Simulation summary

Compound & Symmetry & Case & Method & Result \\
\hline
Y2IrSi2 & C2/m & Ag substituting for Ir, 1 in 6 & HSE12 & DOS near EF (about ±0.4 eV) 0.408 states/eV per atom \\
In2NP & P3m1, No. 156 & Sn(P) center (site 3 of 4), dopant: Sn, 25% & LDA & calculated gap between the highest occupied and lowest unoccupied levels 0.000 eV \\
beta-Ba2TiO4 & - & Lu(Ba) center (8-fold site), 1 in every 8 substituted & PBEsol & substitution energy E_sub 0.5 eV \\
cesium actinium telluride (CsAcTe2) & R-3m, No. 166 & (11-20) facet, 4.8 Å slab & r2SCAN & ionisation energy 4.9 eV \\